Q: What does r²SCAN give for the iron lead germanide Fe$_{3}$PbGe$_{2}$ (P$\bar{6}$m2, no. 187)?
A: The formation enthalpy is 0.17 eV atom⁻¹.

Task: estimate the TPSS result for ZnCuSnSiAs$_{4}$ (I$\bar{4}$, no. 82) (remark: doubtful: it includes the strain energy of another functional's geometry).
Answer: formation enthalpy -0.03 eV atom⁻¹

Task: estimate the SevenNet-l3i5 (machine-learned potential) result for the indium tantalum selenide InTaSe$_{4}$ (P2/c, no. 13).
Answer: formation enthalpy -0.52 eV atom⁻¹

Q: What does LDA give for Ti$_{2}$S$_{2}$SeTe (P3m1, no. 156)?
A: The formation enthalpy is -1.19 eV atom⁻¹.

Q: What does LDA give for Rb$_{2}$PoBr$_{6}$ (I4/m, no. 87)?
A: The formation enthalpy is -1.44 eV atom⁻¹.

Task: estimate the GGA-PBEsol result for LiHfRhSn intermetallic (F$\bar{4}$3m, no. 216).
Answer: formation enthalpy -0.76 eV atom⁻¹

Q: What does rev-vdW-DF2 give for KIrSe2 (R3m)?
A: The formation enthalpy is -0.58 eV atom⁻¹.

Task: estimate the GGA-PBEsol result for GeSn$_{2}$ (P3m1, no. 156).
Answer: formation enthalpy 0.07 eV atom⁻¹

Task: estimate the HSE06 result for BeAg2Br4 (I-42m).
Answer: formation enthalpy -0.84 eV atom⁻¹

Task: estimate the r2SCAN+SOC result for Al$_{3}$B$_{2}$P$_{3}$N$_{2}$ (R3m, no. 160) (remark: doubtful: it includes the strain energy of another functional's geometry).
Answer: formation enthalpy -0.27 eV atom⁻¹

Q: What does GGA-PBEsol give for KAg$_{2}$PS$_{4}$ (I$\bar{4}$2m, no. 121)?
A: The formation enthalpy is -0.50 eV atom⁻¹.

Task: estimate the HSE06 result for NaMgAsO4 (I-4).
Answer: formation enthalpy -2.02 eV atom⁻¹

Task: estimate the GGA-PBEsol result for Ti$_{3}$Co$_{2}$In$_{3}$ intermetallic (P$\bar{6}$2m, no. 189).
Answer: formation enthalpy -0.30 eV atom⁻¹

Task: estimate the GGA-PBEsol result for BaZn intermetallic (P4/mmm, no. 123).
Answer: formation enthalpy -0.13 eV atom⁻¹

Task: estimate the r²SCAN result for Li$_{3}$Zr$_{3}$Pd$_{2}$PtGa$_{3}$ (Imm2, no. 44).
Answer: formation enthalpy -0.76 eV atom⁻¹

Q: What does rev-vdW-DF2 give for the barium copper silver oxide Ba$_{2}$CuAgO$_{3}$ (Cm, no. 8)?
A: The formation enthalpy is -1.75 eV atom⁻¹.

Q: What does LDA give for Mg3Pt2AuGa3 (P-62m) (remark: doubtful: it includes the strain energy of another functional's geometry)?
A: The formation enthalpy is -0.60 eV atom⁻¹.

Q: What does GGA-PBEsol give for Pb3MgSnS5 (R3m)?
A: The formation enthalpy is -0.69 eV atom⁻¹.

Q: What does HSE06 give for the titanium hafnium antimonide TiHfSb (I4/mmm, no. 139)?
A: The formation enthalpy is -0.43 eV atom⁻¹.

Task: estimate the r²SCAN result for Na$_{2}$YScSe$_{2}$S$_{2}$ (P2/m, no. 10).
Answer: formation enthalpy -2.00 eV atom⁻¹

Task: estimate the optB88-vdW result for Sr2YLuAg2Se6 (Cm) (remark: doubtful: it includes the strain energy of another functional's geometry).
Answer: formation enthalpy -1.56 eV atom⁻¹

Q: What does GGA-PBEsol give for BaPtSb2 (P2/m)?
A: The formation enthalpy is -0.79 eV atom⁻¹.

Q: What does MACE-MPA-0 (machine-learned potential) give for MgYSiGe2 (P3m1)?
A: The formation enthalpy is -0.26 eV atom⁻¹.

Q: What does WC give for the yttrium silver nickel germanide YAgNiGe$_{2}$ (I$\bar{4}$m2, no. 119) (remark: doubtful: it includes the strain energy of another functional's geometry)?
A: The formation enthalpy is -0.48 eV atom⁻¹.